formula; space group; case; method; remark; surface energy σ [J/m²]
Cd3Hg2STe4 (11-20); R3m, #160; 9.0-Å-thick slab; PET-OMat-S (machine-learned potential); -; 0.12
dicopper tin trisulfide (010); Imm2, #44; 11.4-Å-thick slab; SevenNet-l3i5 (machine-learned potential); -; 0.22
Rb2TaCl6 (111); Fm-3m, #225; 23.0-Å-thick slab; r2SCAN; -; 0.09
Mg2Y3In (110); P4/mmm, #123; 5.3-Å-thick slab; r2SCAN; -; 1.06
Li4SrAs2 (11-20); R-3m, #166; 6.6-Å-thick slab; PBEsol; -; 0.89
Sn4OF6; P212121; (001) surface, 8.0 Å film; LAK; doubtful: it includes the strain energy of another functional's geometry; 0.23
TaFeB (10-10); P-62m, #189; 5.1-Å-thick slab; PET-OMat-S (machine-learned potential); -; 3.54
FeCoGa (100); I4mm, #107; 5.7-Å-thick slab; HSE06; doubtful: it includes the strain energy of another functional's geometry; 1.68